Computed values

Task: estimate the SevenNet-l3i5 (machine-learned potential) result for rhombohedral Ba₃MgZn₂B₃O₉F₃ [R3, #146].
Answer: bulk modulus 78 GPa

Task: estimate the PBE+D3(BJ) result for I substituting for Se in W2S3Se [Pmn21] (1 in 4).
Answer: cell parameter a 3.189 Å, length of lattice vector b 12.54 Å, unit-cell parameter c 5.507 Å, mean distance between the dopant and its 3 nearest neighbours 2.778 Å and ΔV_atom/V_atom 1.662 %

Q: What does LDA give for a (10-10)-oriented surface of hexagonal close-packed Y (18.7 Å film) (remark: doubtful: it includes the strain energy of another functional's geometry)?
A: The γ_surf is 1.07 J/m².

Task: estimate the LDA result for Ge8S4TeSe3 [Cm].
Answer: electron effective mass m* 0.22 m_0

Task: estimate the r2SCAN result for N substituting for O (4-fold site) in M'-YTaO4 [P2/c] (12.5% N).
Answer: cell parameter a 5.075 Å, length of lattice vector b 5.485 Å, unit-cell parameter c 5.429 Å, d_avg (doped site to nearest atom) 1.993 Å and ΔV_atom/V_atom 1.545 %

Q: What does PBEsol give for Cd4Te2SeS [P-42m]?
A: The electron effective mass m* is 0.05 m_0.

Task: estimate the LDA result for a neutral Ru monovacancy (V_{Ru}) in trigonal RuIrCo [P3m1, #156] (27-atom cell) (remark: doubtful).
Answer: total magnetization of the cell 8.373 μ_B

Task: estimate the PBE result for substitutional Cu on the Ni site (Cu_{Ni}) in tetragonal Co₃NiSi₈ [I4/mmm, #139] (1 in 4).
Answer: cell parameter a 5.375 Å, unit-cell parameter c 10.77 Å, mean distance between the dopant and its 8 nearest neighbours 2.396 Å and ΔV_atom/V_atom 0.464 %

Task: estimate the PBE result for triclinic In₃AlGa₂P₅As [P1, #1].
Answer: density ρ 4.282 g cm⁻³, average nearest-neighbor distance ⟨d_NN⟩ 2.443 Å, cell parameter a 7.060 Å, length of lattice vector b 8.136 Å, unit-cell parameter c 10.80 Å and average distance between Ga and its 4 nearest neighbours 2.426 Å

Q: What does LDA give for a freestanding sheet of hexagonal BN [P-6m2, #187] (4 layers) (remark: doubtful)?
A: The IP is 6.22 eV.

Q: What does PBE+D3(BJ) give for substitutional As on the S site (As_{S}) (next to 2 Mo and 1 W) in orthorhombic NbW₂MoS₈ [Pmm2, #25] (1 in 32) (remark: doubtful)?
A: The average DOS within approximately ±0.4 eV of the Fermi level is 0.299 states/eV per atom.

Q: What does MACE-MPA-0 (machine-learned potential) give for a neutral O monovacancy (V_{O}) (site 8 of 8) in monoclinic ordered Cd₀.₂₅Zn₀.₇₅O [Cm, #8] (32-atom cell, from the pure elements)?
A: The formation energy is 3.70 eV.

Q: What does PBE give for monoclinic Co₃Al₈ [C2/m, #12]?
A: The average DOS within approximately ±0.4 eV of the Fermi level is 0.414 states/eV per atom.

Task: estimate the r²SCAN+rVV10 result for a freestanding sheet of monoclinic BiSb₃Te₆ [Pm, #6] (2 layers).
Answer: conduction band minimum below the vacuum level 4.26 eV

Task: estimate the RPBE result for a (110)-oriented surface of chalcopyrite CuAlSe₂ (4.0 Å film).
Answer: conduction band minimum below the vacuum level 3.01 eV

Q: What does HSE06@PBE give for a sheet of WMoO4Br4 [Pm] (2 layers)?
A: The conduction band minimum below the vacuum level is 5.39 eV.